DFT results

1. C in place of Si at the interface of SiO2 on Si(001), model with a dimer, 1.69×10¹⁴ per cm²: r²SCAN (remark: an idealized interface; this method failed its lab check) segregation energy from bulk Si -0.87 eV, dopant-induced potential step at the SiO2/Si interface (positive when SiO2 bands rise relative to Si) 0.00 eV
2. interfacial Ge occupying Al or Ga lattice sites in the Al0.25Ga0.75As/GaAs(001) heterostructure, incorporated dose: 0.78x10^14 at/cm2: r²SCAN segregation energy from bulk GaAs 0.00 eV, segregation energy from bulk Al0.25Ga0.75As 0.00 eV
3. H_i at the Au(001)/InP(001) interface, incorporated dose: 1.43x10^14 at/cm2: HSE (remark: an idealized interface; the same calculation in r2SCAN failed its lab check on Si and Ge) segregation energy from bulk InP -1.51 eV, segregation energy from bulk Au -0.65 eV, energy of transfer from bulk InP to bulk gold -0.87 eV
4. SiO2/Si(001):Al_Si, interface site, graded model, incorporated dose: 0.42x10^14 at/cm2: r²SCAN (remark: an idealized interface; this method failed its lab check) segregation energy from bulk Si -0.87 eV
5. As in place of Si at the interface of Ti5Si3(0001) on Si(111), 1.95×10¹⁴ per cm²: r²SCAN (remark: another sort of site lies lower; the contact is strongly strained; the reference site may not be converged; an idealized interface; this method failed its lab check) segregation energy from bulk Si -1.25 eV, segregation energy from bulk Ti5Si3 -0.19 eV, solute partitioning energy from silicon into Ti5Si3 -1.06 eV
6. Si0.5Ge0.5/Si(111) heterostructure with an interfacial Ge or Si atom replaced by P, incorporated dose: 0.65x10^14 at/cm2: r²SCAN (remark: the alloy is an ordered stand-in) segregation energy from bulk Si 0.01 eV, segregation energy from bulk Si0.5Ge0.5 -0.03 eV
7. carbon occupying the arsenic site at the boundary between the In0.5Al0.5As layer and the underlying In0.5Ga0.5As(001), incorporated dose: 1.44x10^14 at/cm2: HSE segregation energy from bulk In0.5Ga0.5As -0.20 eV, segregation energy from bulk In0.5Al0.5As -0.05 eV, impurity transfer energy from bulk In0.5Ga0.5As to bulk In0.5Al0.5As -0.15 eV
8. Ge in place of Si at the interface of NiSi2(001) on Si(001), 1.69×10¹⁴ per cm²: r²SCAN (remark: an idealized interface; this method failed its lab check) segregation energy from bulk Si 0.00 eV, segregation energy from bulk NiSi2 -0.56 eV, solute partitioning energy from silicon into NiSi2 0.56 eV, ΔΦBn (doped − undoped) -0.01 eV
9. Be impurity on the Ga site at the Pt(311)/GaN(10-10) interface, incorporated dose: 2.02x10^14 at/cm2: HSE (remark: the reference site may not be converged; an idealized interface; the same calculation in r2SCAN failed its lab check on Si and Ge) segregation energy from bulk GaN -1.78 eV
10. H as an interstitial at the interface of NiSi(212) on Si(001), 1.69×10¹⁴ per cm²: HSE (remark: a nearly equal site gives another shift; the contact is strongly strained; an idealized interface; the same calculation in r2SCAN failed its lab check) segregation energy from bulk Si -1.62 eV, segregation energy from bulk NiSi -0.78 eV, solute partitioning energy from silicon into NiSi -0.84 eV
11. Na interstitial at the graded Si(001)/SiO2 interface, incorporated dose: 0.42x10^14 at/cm2: r²SCAN (remark: an idealized interface; this method failed its lab check) segregation energy from bulk Si -2.94 eV
12. C-doped WSi2(110)/Si(001) interface (C on Si site), incorporated dose: 1.12x10^14 at/cm2: r²SCAN (remark: another sort of site lies lower; an idealized interface; this method failed its lab check) segregation energy from bulk Si -0.74 eV, segregation energy from bulk WSi2 -2.89 eV, solute partitioning energy from silicon into WSi2 2.14 eV, ΔΦBn (doped − undoped) -0.02 eV
13. Sb in place of Si at the interface of HfSi2(010) on Si(001), 1.69×10¹⁴ per cm²: HSE (remark: the contact is strongly strained; an idealized interface; the same calculation in r2SCAN failed its lab check) segregation energy from bulk Si -0.87 eV, segregation energy from bulk HfSi2 0.09 eV, solute partitioning energy from silicon into HfSi2 -0.96 eV
14. Se-doped NiSi(101)/Si(111) interface (Se on Si site), incorporated dose: 1.95x10^14 at/cm2: r²SCAN (remark: an idealized interface; this method failed its lab check) segregation energy from bulk Si -2.61 eV, segregation energy from bulk NiSi -2.41 eV, solute partitioning energy from silicon into NiSi -0.19 eV, ΔΦBn (doped − undoped) -0.13 eV
15. C54-TiSi2(010)/Si(001) interface with interstitial O, incorporated dose: 0.67x10^14 at/cm2: r²SCAN (remark: the contact is strongly strained; an idealized interface; this method failed its lab check) segregation energy from bulk Si -0.73 eV, segregation energy from bulk C54-TiSi2 -1.92 eV
16. Si0.5Ge0.5/Si(110) heterostructure with an interfacial Ge or Si atom replaced by Se, incorporated dose: 1.19x10^14 at/cm2: HSE (remark: the alloy is an ordered stand-in) segregation energy from bulk Si -0.05 eV, segregation energy from bulk Si0.5Ge0.5 0.02 eV, solute partitioning energy from silicon into Si0.5Ge0.5 -0.07 eV
17. substitutional C on the Si site at the type-A NiSi2/Si(111) interface, incorporated dose: 1.95x10^14 at/cm2: r²SCAN (remark: another sort of site lies lower; a lone dopant may differ; an idealized interface; this method failed its lab check) segregation energy from bulk Si -0.12 eV, segregation energy from bulk NiSi2 -2.28 eV, solute partitioning energy from silicon into NiSi2 2.17 eV, ΔΦBn (doped − undoped) 0.08 eV
18. interfacial Zr_Ni in NiGe(010)/Ge(001), incorporated dose: 1.55x10^14 at/cm2: r²SCAN (remark: another sort of site lies lower; a lone dopant may differ; an idealized interface; this method failed its lab check) segregation energy from bulk NiGe -1.40 eV
19. Sb substituting for Si at the C49-TiSi2(010)/Si(001) interface, incorporated dose: 0.84x10^14 at/cm2: r²SCAN (remark: the contact is strongly strained; the reference site may not be converged; an idealized interface; this method failed its lab check) segregation energy from bulk Si -0.97 eV, segregation energy from bulk C49-TiSi2 -1.94 eV
20. substitutional C on the Si site at the type-A CoSi2/Si(111) interface, incorporated dose: 0.65x10^14 at/cm2: r²SCAN (remark: another sort of site lies lower; the contact is strongly strained; an idealized interface; this method failed its lab check) segregation energy from bulk Si -0.07 eV, segregation energy from bulk CoSi2 -1.89 eV
21. Ge/Si0.25Ge0.75(001) heterojunction with an interfacial Ge or Si atom replaced by In, incorporated dose: 1.59x10^14 at/cm2: HSE (remark: the alloy is an ordered stand-in) segregation energy from bulk Si0.25Ge0.75 -0.11 eV, segregation energy from bulk Ge 0.02 eV, energy of transfer from bulk Si0.25Ge0.75 to bulk germanium -0.13 eV
22. Cl_i at the Y3Si5(0001)/Si(111) interface, incorporated dose: 0.65x10^14 at/cm2: r²SCAN (remark: another sort of site lies lower; an idealized interface; this method failed its lab check) segregation energy from bulk Si -3.08 eV, segregation energy from bulk Y3Si5 0.07 eV, ΔΦBn (doped − undoped) 0.01 eV
23. O_i at the Er3Si5(0001)/Si(111) interface, incorporated dose: 1.3x10^14 at/cm2: r²SCAN (remark: another sort of site lies lower; an idealized interface; this method failed its lab check) segregation energy from bulk Si -1.75 eV, segregation energy from bulk Er3Si5 -1.10 eV, solute partitioning energy from silicon into Er3Si5 -0.65 eV, ΔΦBn (doped − undoped) 0.08 eV
24. Sn in place of Si at the interface of CoSi2(001) on Si(001), with half a plane of Co, 1.69×10¹⁴ per cm²: HSE (remark: the contact is strongly strained; an idealized interface; the same calculation in r2SCAN failed its lab check) segregation energy from bulk Si -0.34 eV, segregation energy from bulk CoSi2 -1.15 eV, solute partitioning energy from silicon into CoSi2 0.81 eV